Simulation summary

crystal & case & method & Bader charge of the Co atom [e] & total Bader charge of the ligands [e] & outward displacement of the Co atom [Å] & length of the Co atom's shortest bond to the surface [Å] & number of the Co atom's remaining bonds to the surface \\
\hline
CoCl2(10-14) & top Co atom (originally bonded to 5 Cl) carrying 1 OCH3 (the surface has 1 Cl fewer), 1.49 nm² cell & r²SCAN+rVV10 & 1.24 & -0.64 & -0.07 & 2.31 & 4 \\
(0001) surface of cobalt with one adatom & added Co atom (originally bonded to 3 Co) carrying 2 CH3COO, lateral cell area of 1.31 nm² & r²SCAN+rVV10 & 0.63 & -1.40 & 0.12 & 2.25 & 4 \\